Simulation summary

Ta3TiMg3N8 (R-3m, rhombohedral), neutral nitrogen vacancy defect (6-fold site), 30-atom supercell | r²SCAN | average outward displacement of the defect's nearest neighbors 0.022 Å | maximum change in position of a host atom 0.036 Å
InPd2Th2 (P4/mbm, tetragonal) | PET-MAD-S 1.6 (machine-learned potential) | cell volume per atom 24 Å3/atom
Nb3KRb2O9 (P3m1, trigonal) | r²SCAN | G_Hill 31.52 GPa | aggregate Young's modulus Y (VRH) 85.96 GPa | single-crystal elastic constant C11 213.2 GPa | single-crystal elastic constant C12 71.61 GPa | single-crystal elastic constant C13 41.51 GPa | single-crystal elastic constant C33 212.6 GPa
InCu2 (Cmcm, orthorhombic), (001) surface plane, t_film = 4.3 Å | PBEsol (remark: doubtful) | electronic density of states near the Fermi level (within about 0.2 eV) 0.474 states/eV per atom